First-principles data

Pd2RhTe6 in C2/m / r2SCAN+rVV10 / permittivity at 633 nm (ε1): -0.56 / permittivity at 633 nm (ε2): 21
Sr6TeS4 in Cmcm / r2SCAN+rVV10 / mean Bader charge (Sr): 1.40 e / mean Bader charge (Te): -1.61 e / mean Bader charge (S): -1.60 e